First-principles data

compound  system  theory  length of the breaking Al-N bond in the transition state [Å]  magnitude of the imaginary frequency at the transition state in the rigid-slab approximation [cm^-1]  total net Bader charge of the adsorbed species in the TS geometry [e]  zero-point energy contribution to the forward activation barrier [eV]
reaction Al(N(CH3)2)3* → Al(N(CH3)2)2* + N(CH3)2* on Al/Ni-terminated NiAl(110) precovered with 12.2 Al per nm²  1.64 nm² surface supercell  rev-vdW-DF2  2.77  47  -1.30  -0.02